At the r²SCAN level, Bi2O6SrTi (R3, No. 146) (remark: doubtful) shows a mean electron mass of 1.82 m_e.

According to PBEsol+DMFT, MoO4P (Cmcm, No. 63) (at 15 GPa) (remark: not the ground state) has a largest lasting moment of a d shell in the paramagnet of 2.832 μB and a largest instantaneous moment of a d shell of 2.985 μB.

According to PET-MAD-S 1.6 (machine-learned potential), NiPdPt5Si2 (I-4m2, No. 119) (+0.5% (001) biaxial strain) has an energy relative to the unstrained cell of 0.685 meV/atom and a mean in-plane stress, positive in tension of 1.322 GPa.

At the PET-MAD-S 1.6 (machine-learned potential) level, Ge4NbTi2Zr3 (Amm2, No. 38) shows a volume of 17.9 Å³/atom.

At the HSE level, Te2W (P-6m2, No. 187) (-1% (0001) biaxial strain) shows a computed band gap of 1.36 eV. In the lab, Te2W (1T', 6-layer polytype) shows a band gap of 0.06 eV (quantum spin Hall monolayer on bilayer graphene/6H-SiC, scanning tunneling spectroscopy).

According to PET-OMat-S (machine-learned potential), CuY2Zn2 (C2/m, No. 12) (in the La2Zn2Cu lattice) has a shear modulus (Hill average) of 13.98 GPa, a Young's modulus (Hill average) of 37.00 GPa, a Poisson's ratio (Hill average) of 0.324, a longitudinal speed of sound in a polycrystal of 3.201 km/s, a transverse speed of sound in a polycrystal of 1.634 km/s and an elastic Debye temperature of 190.0 K.

According to r²SCAN, Ag2MnSb2Se6 (C2/c, No. 15) has a net moment of 0.36 μB/atom.

According to AM05, Ag3HfNaTe4 (P-43m, No. 215) has a volume of 31.8 Å³/atom.

At the GGA-PBEsol level, Pb2SeTe (P3m1, No. 156) shows a mean electron mass of 0.42 m_e.

At the LDA (VWN) level, CInLi (P63/mmc, No. 194) shows a hole mass (harmonic mean over directions) of 0.110 m_e.

According to r²SCAN, Mg6TiO8 (Fm-3m) (+1% uniaxial strain along [001]) has a volume of 10.0 Å³/atom.

At the HSE level, AlAs2In4N3 (Cm, No. 8) (uniaxial [010] strain of +1%) shows a computed band gap of 0.00 eV.

At the SCAN+rVV10 level, Bi2CaLi2Na2 (R-3m, No. 166) shows a mean electron mass of 0.07 m_e.

According to MS-PBEl, Co2GeNb2Si (P-4m2, No. 115) ([001] axis strained by +2.4%, remaining dimensions unchanged) has a computed band gap of 1.07 eV.

At the DD-RSH-CAM level, BaCrNbO6Sr (F-43m, No. 216) (FM state) shows a net moment of 0.30 μB/atom.

According to HSE, Sc3Pd2Al4 (P-6) has a density of states within about 0.2 eV of the Fermi level of 0.250 states/eV per atom.

At the r²SCAN level, Co5Ni3Pt2 (Amm2, No. 38) shows a longest distance from Ni to its first shell of neighbours of 2.673 Å.

According to GGA-PBEsol, GaMg3N3 (P63/mmc, No. 194) has a density of 3.174 g/cm³, a mean distance to the nearest neighbour of 1.925 Å, a lattice constant a of 3.560 Å, a lattice constant c of 17.61 Å and a mean distance from the Ga site to its 2 nearest neighbours of 1.760 Å.

At the HSE06+D3 level, α-KrF2 (I4/mmm) (at 2 GPa) shows a change in volume of -13.28 %.

According to SCAN+rVV10, CoN2 (P21/c) (on the lattice of IrN2) has a density of states within about 0.4 eV of the Fermi level of 0.217 states/eV per atom, a spin polarisation near the Fermi level of -30.70 % and a largest spin moment on one atom of 1.554 μB.

According to GGA-PBEsol, Cu3VSe4 (Pmn21) has an energy relative to the Imm2 structure of 22.24 meV/atom.

At the BEEF-vdW level, CrGaMgO4 (Imma, No. 74) (remark: not the ground state) shows a computed band gap of 0.96 eV.

At the LDA level, Ni2S3 (R-3m) (at 4.5 GPa) shows a computed band gap of 0.00 eV.

According to LDA, C4Ta3Zr (Pm-3m, No. 221) (in the Ta3MoC4 lattice) has a computed band gap of 0.00 eV.